Simulation summary

At the r²SCAN+rVV10 level, Zn$_3$Cs$_2$SiAs$_4$ [C222, No. 21] shows an effective mass of electrons of 0.26 mₑ.